DFT results

ScTi2SnN (space group P4/mmm) by DFT-r2SCAN → net moment 0.00 μB/atom
Pd14AlSn (space group P4/mmm) by DFT-r2SCAN → net moment 0.00 μB/atom
Li4V(BO3)2 (space group Pnnm) by r2SCAN+U → net moment 0.00 μB/atom
CaCu2V2O8 (space group P21/c) by r2SCAN+U → net moment 0.00 μB/atom
Ti3CoC (space group Cmcm) by DFT-r2SCAN → net moment 0.00 μB/atom
MnSc6O12 (space group R-3) by r2SCAN+U → net moment 0.11 μB/atom
MnNi6In (space group P4/mmm) by DFT-r2SCAN → net moment 0.82 μB/atom
Cs3P2 (space group C2/c) by r2SCAN+rVV10 → net moment 0.20 μB/atom